First-principles data

Calculations on a surface Zn atom (bonded to 3 O, and to I of the adsorbate; 0.9 Å below the adsorbate-free surface's top heavy atom; one of 3 alike) beside reacted SiH2I2 (split into H2ISi (on O) and I (on Zn)) on pristine am-InGaZnO<sub>4</sub> surface (adsorbate coverage of 0.86 per nm²) with r2SCAN on r2SCAN+rVV10 geometries (remark: one small patch, and a learned potential made the glass; other products may be lower) yield a ground-state partial charge on Zn from Bader analysis of 1.24 e, an atoms-in-molecules (AIM) charge on Zn with the core vacancy present and its charge counted of 1.79 e and a spread of the Zn 2p3/2 initial-state shifts across like atoms (highest minus lowest) of 0.06 eV.